- Ba₃Ta₂O₇ (I4/mmm, No. 139): r²SCAN+rVV10 (remark: metallic, and in good metals electrons carry most of the heat) average sound velocity vm 3.27 km s⁻¹, longitudinal sound velocity along the fastest direction 6.18 km s⁻¹, slowest speed of sound in any crystal direction 2.45 km s⁻¹, characteristic acoustic impedance of the polycrystalline material 45.4 MRayl, minimum lattice thermal conductivity at 300 K (Cahill model) 0.93 W/m·K
- ludwigite-type Ni₂AlO₂(BO₃): r²SCAN+U average sound velocity vm 4.92 km s⁻¹, longitudinal sound velocity along the fastest direction 9.31 km s⁻¹, slowest speed of sound in any crystal direction 3.33 km s⁻¹, characteristic acoustic impedance of the polycrystalline material 40.4 MRayl, minimum lattice thermal conductivity at 300 K (Cahill model) 1.59 W/m·K
- Sc6MoO12 (R-3): DFT-r2SCAN average sound velocity vm 4.76 km s⁻¹, longitudinal sound velocity along the fastest direction 8.75 km s⁻¹, slowest speed of sound in any crystal direction 3.46 km s⁻¹, characteristic acoustic impedance of the polycrystalline material 35.1 MRayl, minimum lattice thermal conductivity at 300 K (Cahill model) 1.39 W/m·K
- Na2AgSb (Cmcm): DFT-r2SCAN average sound velocity vm 2.14 km s⁻¹, longitudinal sound velocity along the fastest direction 3.99 km s⁻¹, slowest speed of sound in any crystal direction 1.48 km s⁻¹, characteristic acoustic impedance of the polycrystalline material 14.8 MRayl, minimum lattice thermal conductivity at 300 K (Cahill model) 0.45 W/m·K
- zinc-blende magnesium telluride: r²SCAN+rVV10 average sound velocity vm 2.08 km s⁻¹, longitudinal sound velocity along the fastest direction 4.11 km s⁻¹, slowest speed of sound in any crystal direction 1.43 km s⁻¹, characteristic acoustic impedance of the polycrystalline material 14.6 MRayl, minimum lattice thermal conductivity at 300 K (Cahill model) 0.39 W/m·K
- CdGaSbTe (Pmn2₁, No. 31): r²SCAN+rVV10 average sound velocity vm 2.15 km s⁻¹, longitudinal sound velocity along the fastest direction 3.92 km s⁻¹, slowest speed of sound in any crystal direction 1.45 km s⁻¹, characteristic acoustic impedance of the polycrystalline material 21.0 MRayl, minimum lattice thermal conductivity at 300 K (Cahill model) 0.41 W/m·K
- V₅Te₄ (C2/m, No. 12): r²SCAN+rVV10 average sound velocity vm 2.52 km s⁻¹, longitudinal sound velocity along the fastest direction 4.62 km s⁻¹, slowest speed of sound in any crystal direction 1.58 km s⁻¹, characteristic acoustic impedance of the polycrystalline material 25.4 MRayl, minimum lattice thermal conductivity at 300 K (Cahill model) 0.58 W/m·K
- TiAl₂Si (I4̄m2, No. 119): DFT-r2SCAN (remark: metallic, and in good metals electrons carry most of the heat) average sound velocity vm 5.81 km s⁻¹, longitudinal sound velocity along the fastest direction 9.11 km s⁻¹, slowest speed of sound in any crystal direction 4.63 km s⁻¹, characteristic acoustic impedance of the polycrystalline material 31.3 MRayl, minimum lattice thermal conductivity at 300 K (Cahill model) 1.33 W/m·K